## V_O at the 180° (100) domain wall in orthorhombic Pca2_1 HfO2, wall without tetragonal-mode reversal or polar-layer shift, one q = +2 defect per 51 Å² of wall, located at (0.25, 0.75, 0.25) in the non-polar parent cell, 3-fold O site
PBEsol on r²SCAN+rVV10 geometries results
remark: not checked against measurements; the defect changes its form as the wall passes; a layer can be half reversed, so the wall's places are only nominal; the wall slides freely from some places; the fixed cell favours places midway through a step; the wall is held partway through a step, so it depends on the defects' spacing; uncorrected for its images' field, which can attract the wall
energy of attraction between the defect and the domain wall (negative if they repel): 0.565 eV